First-principles data

Within PBEsol, WVO4 [Pmn21] (remark: doubtful) is found to have an arithmetic mean of the Voigt and Reuss shear moduli of 122.3 GPa, a modulus of elasticity (Hill average) of 314.1 GPa, a Poisson's ratio (Voigt–Reuss–Hill average) of 0.284, an aggregate compressional wave velocity VP of 7.136 km/s, a transverse elastic wave velocity in the polycrystal of 3.919 km/s and an elastic-constant Debye temperature TD of 596.2 K.
Within PET-MAD-S 1.6 (machine-learned potential), Ba2CaS3 [Immm] is found to have an arithmetic mean of the Voigt and Reuss shear moduli of 30.43 GPa, a modulus of elasticity (Hill average) of 75.58 GPa, a Poisson's ratio (Voigt–Reuss–Hill average) of 0.242, an aggregate compressional wave velocity VP of 4.836 km/s, a transverse elastic wave velocity in the polycrystal of 2.822 km/s and an elastic-constant Debye temperature TD of 300.7 K.
Within MACE-MPA-0 (machine-learned potential), MgCd2ZnTe4 [Cm] is found to have an arithmetic mean of the Voigt and Reuss shear moduli of 13.74 GPa, a modulus of elasticity (Hill average) of 36.58 GPa, a highest phonon frequency at q = 0 for the cell used in the calculation of 239.3 cm⁻¹, an enthalpy of mixing ΔH_mix from the Cm end members Cd3ZnTe4 and Mg3ZnTe4 of 3.366 meV/atom, a Poisson's ratio (Voigt–Reuss–Hill average) of 0.332 and an aggregate compressional wave velocity VP of 3.313 km/s.
Within PET-MAD-S 1.6 (machine-learned potential), CaRuCuSi2 [I-4m2] is found to have an arithmetic mean of the Voigt and Reuss shear moduli of 54.27 GPa, a modulus of elasticity (Hill average) of 139.5 GPa, a C11 of 179.0 GPa, a C12 of 63.01 GPa, a C13 of 86.10 GPa and a C33 of 147.3 GPa.
ZrNiCuAl [P-6m2] was studied in EAM (force field), where its arithmetic mean of the Voigt and Reuss shear moduli equals 24.79 GPa, its modulus of elasticity (Hill average) equals 69.00 GPa, its C11 equals 136.6 GPa, its C12 equals 106.9 GPa, its C13 equals 74.56 GPa and its C33 equals 170.3 GPa.
Nb2MoNi [P4/mmm] was studied in MACE-MPA-0 (machine-learned potential), where its arithmetic mean of the Voigt and Reuss shear moduli equals 51.47 GPa, its modulus of elasticity (Hill average) equals 141.4 GPa, its C11 equals 283.7 GPa, its C12 equals 150.2 GPa, its C13 equals 140.1 GPa and its C33 equals 260.5 GPa.
Pd5PtSn8 [P2/m] was studied in MACE-MPA-0 (machine-learned potential), where its arithmetic mean of the Voigt and Reuss shear moduli equals 23.02 GPa, its modulus of elasticity (Hill average) equals 63.30 GPa, its highest phonon frequency at q = 0 for the cell used in the calculation equals 180.9 cm⁻¹, its enthalpy of mixing ΔH_mix from the R-3m end members Pt3Sn4 and Pd3Sn4 equals 1.107 meV/atom, its Poisson's ratio (Voigt–Reuss–Hill average) equals 0.375 and its aggregate compressional wave velocity VP equals 3.573 km/s.
ScCuGa2 [Cmcm] was studied in PET-OMAD-S (machine-learned potential), where its arithmetic mean of the Voigt and Reuss shear moduli equals 57.79 GPa, its modulus of elasticity (Hill average) equals 144.4 GPa, its Poisson's ratio (Voigt–Reuss–Hill average) equals 0.249, its aggregate compressional wave velocity VP equals 5.118 km/s, its transverse elastic wave velocity in the polycrystal equals 2.957 km/s and its elastic-constant Debye temperature TD equals 391.4 K.
Within MACE-MPA-0 (machine-learned potential), SnPtO4 [Cmmm] is found to have an arithmetic mean of the Voigt and Reuss shear moduli of 71.98 GPa, a modulus of elasticity (Hill average) of 189.8 GPa, a Poisson's ratio (Voigt–Reuss–Hill average) of 0.318, an aggregate compressional wave velocity VP of 5.578 km/s, a transverse elastic wave velocity in the polycrystal of 2.880 km/s and an elastic-constant Debye temperature TD of 418.8 K.
AlGaS3 [Cc] was studied in SevenNet-0 (machine-learned potential), where its arithmetic mean of the Voigt and Reuss shear moduli equals 14.94 GPa, its modulus of elasticity (Hill average) equals 37.89 GPa, its highest phonon frequency at q = 0 for the cell used in the calculation equals 454.6 cm⁻¹, its enthalpy of mixing ΔH_mix from the I41md end members Ga2S3 and Al2S3 equals 1.464 meV/atom, its Poisson's ratio (Voigt–Reuss–Hill average) equals 0.268 and its aggregate compressional wave velocity VP equals 4.305 km/s.
Within PET-MAD-S 1.6 (machine-learned potential), CaYAsS [R3m] is found to have an arithmetic mean of the Voigt and Reuss shear moduli of 41.54 GPa, a modulus of elasticity (Hill average) of 101.3 GPa, a Poisson's ratio (Voigt–Reuss–Hill average) of 0.219, an aggregate compressional wave velocity VP of 5.362 km/s, a transverse elastic wave velocity in the polycrystal of 3.217 km/s and an elastic-constant Debye temperature TD of 365.3 K.
Within PBEsol, SrCaY4O8 [Amm2] is found to have an arithmetic mean of the Voigt and Reuss shear moduli of 50.66 GPa, a modulus of elasticity (Hill average) of 134.3 GPa, a highest phonon frequency at q = 0 for the cell used in the calculation of 595.9 cm⁻¹, an enthalpy of mixing ΔH_mix from the Cmcm end members SrY2O4 and CaY2O4 of 1.376 meV/atom, a Poisson's ratio (Voigt–Reuss–Hill average) of 0.325 and an aggregate compressional wave velocity VP of 6.195 km/s.